{"compound": "TaV5Cr6", "space_group": "Cmmm", "method": "r2SCAN", "nearest neighbours (V–Cr) [Å]": 2.53, "nearest neighbours (Ta–Cr) [Å]": 2.61}
{"compound": "CNSc3Sn", "space_group": "P-3m1", "method": "r2SCAN", "nearest neighbours (Sc–C) [Å]": 2.20, "nearest neighbours (Sc–N) [Å]": 2.21, "nearest neighbours (Sc–Sn) [Å]": 3.12}
{"compound": "CsNa2Tl3Cl6", "space_group": "C2/m", "method": "r2SCAN+rVV10", "nearest neighbours (Na–Cl) [Å]": 2.69, "nearest neighbours (Tl–Cl) [Å]": 2.89, "nearest neighbours (Cs–Cl) [Å]": 3.27}
{"compound": "BeF6GdRb", "space_group": "P2_1/m", "method": "r2SCAN", "nearest neighbours (Be–F) [Å]": 1.53, "nearest neighbours (Gd–F) [Å]": 2.30, "nearest neighbours (Rb–F) [Å]": 2.84}
{"compound": "NaNp2Te6Tl3", "space_group": "C2/m", "method": "r2SCAN+rVV10", "nearest neighbours (Np–Te) [Å]": 3.04, "nearest neighbours (Na–Te) [Å]": 3.19, "nearest neighbours (Tl–Te) [Å]": 3.36}
{"compound": "Al3Nb2Zn", "space_group": "P6_3/mmc", "method": "r2SCAN", "nearest neighbours (Al–Al) [Å]": 2.50, "nearest neighbours (Zn–Al) [Å]": 2.54, "nearest neighbours (Nb–Al) [Å]": 2.94}
{"compound": "Cl2O5Sr3W", "space_group": "Cmcm", "method": "r2SCAN", "nearest neighbours (W–O) [Å]": 1.74, "nearest neighbours (Sr–O) [Å]": 2.46, "nearest neighbours (Sr–Cl) [Å]": 3.04}
{"compound": "MnFe3(PO4)4", "space_group": "Pc", "method": "r2SCAN+U", "nearest neighbours (P–O) [Å]": 1.51, "nearest neighbours (Mn–O) [Å]": 1.87, "nearest neighbours (Fe–O) [Å]": 1.92}
{"compound": "CePt5", "space_group": "P6/mmm", "method": "r2SCAN", "nearest neighbours (Pt–Pt) [Å]": 2.69, "nearest neighbours (Ce–Pt) [Å]": 3.11}
{"compound": "GaInN2Ti4", "space_group": "P-6m2", "method": "r2SCAN", "nearest neighbours (Ti–N) [Å]": 2.08, "nearest neighbours (Ti–Ga) [Å]": 2.77, "nearest neighbours (Ti–In) [Å]": 2.97}
{"compound": "I5InSn2", "space_group": "I4/mcm", "method": "r2SCAN+rVV10", "nearest neighbours (Sn–I) [Å]": 3.00, "nearest neighbours (In–I) [Å]": 3.69}
{"compound": "Sc8SnS4", "space_group": "I4/m", "method": "r2SCAN", "nearest neighbours (Sc–S) [Å]": 2.50, "nearest neighbours (Sc–Sn) [Å]": 3.14}
{"compound": "CdCl6KNp", "space_group": "P-31c", "method": "r2SCAN+U", "nearest neighbours (Cd–Cl) [Å]": 2.64, "nearest neighbours (Np–Cl) [Å]": 2.77, "nearest neighbours (K–Cl) [Å]": 3.16}
{"compound": "AlHf2Zr", "space_group": "P4/mmm", "method": "r2SCAN", "nearest neighbours (Hf–Hf) [Å]": 3.07, "nearest neighbours (Zr–Al) [Å]": 3.07}
{"compound": "D022 Ni3Ta", "method": "r2SCAN", "nearest neighbours (Ni–Ni) [Å]": 2.54, "nearest neighbours (Ta–Ni) [Å]": 2.54}
{"compound": "AsLaNiPRh", "space_group": "P4/nmm", "method": "r2SCAN", "nearest neighbours (Ni–P) [Å]": 2.29, "nearest neighbours (Ni–As) [Å]": 2.41, "nearest neighbours (Rh–P) [Å]": 2.47, "nearest neighbours (La–As) [Å]": 3.16}
{"compound": "P3SZr4", "space_group": "R-3m", "method": "r2SCAN", "nearest neighbours (Zr–P) [Å]": 2.56, "nearest neighbours (Zr–S) [Å]": 2.75}
{"compound": "CoGa8Mg2", "space_group": "P4/mmm", "method": "r2SCAN", "nearest neighbours (Co–Ga) [Å]": 2.43, "nearest neighbours (Ga–Ga) [Å]": 2.61, "nearest neighbours (Mg–Ga) [Å]": 2.87}
{"compound": "Au4GeMg5", "space_group": "P4/mmm", "method": "r2SCAN", "nearest neighbours (Mg–Au) [Å]": 2.83, "nearest neighbours (Mg–Ge) [Å]": 2.92}
{"compound": "As2BaCaLi2", "space_group": "P-3m1", "method": "r2SCAN", "nearest neighbours (Li–As) [Å]": 2.64, "nearest neighbours (Li–Ca) [Å]": 2.98, "nearest neighbours (Ba–As) [Å]": 3.45}
{"compound": "MnRu2", "space_group": "C2/m", "method": "r2SCAN", "nearest neighbours (Mn–Ru) [Å]": 2.60, "nearest neighbours (Ru–Ru) [Å]": 2.62}
{"compound": "Au2HfPd4", "space_group": "P1", "method": "r2SCAN", "nearest neighbours (Hf–Pd) [Å]": 2.71, "nearest neighbours (Pd–Au) [Å]": 2.77, "nearest neighbours (Pd–Pd) [Å]": 2.77}
{"compound": "CuSeTe2TlZr", "space_group": "Cmcm", "method": "r2SCAN+rVV10", "nearest neighbours (Cu–Se) [Å]": 2.44, "nearest neighbours (Cu–Te) [Å]": 2.58, "nearest neighbours (Zr–Se) [Å]": 2.74, "nearest neighbours (Tl–Se) [Å]": 3.31}
{"compound": "MnS6Sb2Tl3", "space_group": "P-1", "method": "r2SCAN", "nearest neighbours (Mn–S) [Å]": 2.37, "nearest neighbours (Sb–S) [Å]": 2.53, "nearest neighbours (Tl–S) [Å]": 2.95}
{"compound": "C7H4Ag2O6S", "space_group": "P-1", "method": "r2SCAN+rVV10", "nearest neighbours (H–O) [Å]": 0.99, "nearest neighbours (H–C) [Å]": 1.08, "nearest neighbours (C–O) [Å]": 1.26, "nearest neighbours (C–C) [Å]": 1.38, "nearest neighbours (O–S) [Å]": 1.46, "nearest neighbours (Ag–O) [Å]": 2.20}
{"compound": "Cr3FO12Sr5", "space_group": "P6_3", "method": "r2SCAN+U", "nearest neighbours (Cr–O) [Å]": 1.69, "nearest neighbours (Sr–F) [Å]": 2.44, "nearest neighbours (Sr–O) [Å]": 2.51}
{"compound": "Au3Ta", "space_group": "P-6m2", "method": "r2SCAN", "nearest neighbours (Ta–Au) [Å]": 2.84, "nearest neighbours (Au–Au) [Å]": 2.94}
{"compound": "NbV4W", "space_group": "F-43m", "method": "r2SCAN", "nearest neighbours (V–V) [Å]": 2.49, "nearest neighbours (Nb–V) [Å]": 2.92, "nearest neighbours (V–W) [Å]": 2.92}
{"compound": "Ca3Rh6Si5", "space_group": "Pmmn", "method": "r2SCAN", "nearest neighbours (Rh–Si) [Å]": 2.29, "nearest neighbours (Ca–Si) [Å]": 2.88, "nearest neighbours (Ca–Rh) [Å]": 2.97}
{"compound": "AgSr2Zn", "space_group": "Amm2", "method": "r2SCAN", "nearest neighbours (Ag–Zn) [Å]": 2.73, "nearest neighbours (Sr–Ag) [Å]": 3.32, "nearest neighbours (Sr–Zn) [Å]": 3.33}
{"compound": "Cu3LaY2", "space_group": "P4/mmm", "method": "r2SCAN", "nearest neighbours (Y–Cu) [Å]": 2.95, "nearest neighbours (La–Cu) [Å]": 3.19}
{"compound": "AgLaScZn", "space_group": "F-43m", "method": "r2SCAN", "nearest neighbours (La–Ag) [Å]": 3.13, "nearest neighbours (La–Zn) [Å]": 3.13, "nearest neighbours (Sc–Ag) [Å]": 3.13}